Crystal & Symmetry & Case & Functional & Remark & Residual electrical resistivity [μΩ-cm] & Concentration-normalised residual resistivity of the defects [μΩ cm per % of sites] \\
\hline
Cu & Fm-3m, cubic & randomly distributed Mo_Cu substitutional defects, 5.8 per 100 host sites, ferromagnetic initial configuration, static lattice, directionally averaged, two-current model & r2SCAN + Kubo-Greenwood on PBEsol geometries & spin mixing could raise it; this functional tends to overestimate metals' moments; relaxed without spin & 88.8 & 15 \\
TiSi & Pnma, orthorhombic & randomly distributed F_Si substitutional defects, Si-site fraction 12%, overall site fraction 6.2/100, no phonons, direction-averaged & r2SCAN + Kubo-Greenwood on PBEsol geometries & may be somewhat high, as the method gives the perfect crystal a resistivity too; the host has few or slow carriers, so it may be off severalfold; many defects may have changed form on relaxing & 196 & 31 \\
Mo & Im-3m, cubic & randomly distributed In_Mo substitutional defects, c = 3.0/100 per lattice site, no phonons, direction-averaged & r2SCAN + Kubo-Greenwood on PBEsol geometries & - & 21.9 & 7.3 \\
AlRh & Pm-3m, cubic & randomly distributed Ti_Al substitutional defects, Al-site fraction 6%, overall site fraction 2.8/100, no phonons, direction-averaged & r2SCAN + Kubo-Greenwood on PBEsol geometries & the extrapolation to zero broadening is over 20% unsure & 39.6 & 14 \\